Calculated properties

Task: estimate the GAM result for BaSr3Si6 [Amm2].
Answer: electronic DOS in a window of about ±0.4 eV centered on the Fermi energy 0.481 states/eV per atom

Task: estimate the r²SCAN+SOC result for a neutral Ga-on-Y antisite defect (GaY) (next to 1 O) in monoclinic Y<sub>4</sub>AuGaO [P2<sub>1</sub>/m, No. 11] (28-atom cell).
Answer: electronic DOS in a window of about ±0.4 eV centered on the Fermi energy 0.442 states/eV per atom

Task: estimate the SOGGA11 result for cubic Ni<sub>7</sub>Ge [Fm-3m, No. 225].
Answer: electronic DOS in a window of about ±0.4 eV centered on the Fermi energy 1.492 states/eV per atom, spin polarization near E<sub>F</sub> -38.70 % and highest spin moment of any atom 0.591 μ_B

Q: What does PBEsol give for a neutral Hf monovacancy (VHf) in cubic ScHfCo<sub>4</sub> [F-43m, No. 216] (24-atom cell)?
A: The electronic DOS in a window of about ±0.4 eV centered on the Fermi energy is 1.280 states/eV per atom, the spin polarization near E<sub>F</sub> is -28.76 %, the total spin magnetic moment of the cell is 8.812 μ_B and the highest spin moment of any atom is 0.756 μ_B.

Q: What does PBEsol give for monoclinic TaMoRuCo<sub>2</sub>Rh<sub>3</sub> [Pm, No. 6]?
A: The electronic DOS in a window of about ±0.4 eV centered on the Fermi energy is 0.815 states/eV per atom and the excess enthalpy over a mechanical mixture of Amm2 TaMoRuCo<sub>5</sub> and Amm2 TaMoRuRh<sub>5</sub> is 31.26 meV atom⁻¹.

Task: estimate the r2SCAN result for Cd substituting for In (8-fold site) in SrFe2In3 [Cmcm] (1 in 12) (remark: not the ground state).
Answer: electronic DOS in a window of about ±0.4 eV centered on the Fermi energy 0.602 states/eV per atom, spin polarization near E<sub>F</sub> -37.81 %, total spin magnetic moment of the cell 21.53 μ_B and highest spin moment of any atom 2.889 μ_B

Task: estimate the AM05 result for monoclinic MgAuAg<sub>3</sub> [C2/c, No. 15].
Answer: electronic DOS in a window of about ±0.4 eV centered on the Fermi energy 0.270 states/eV per atom

Task: estimate the HSE06 result for orthorhombic La<sub>2</sub>Rh<sub>4</sub>AgSn<sub>3</sub> [C222, No. 21].
Answer: electronic DOS in a window of about ±0.4 eV centered on the Fermi energy 0.441 states/eV per atom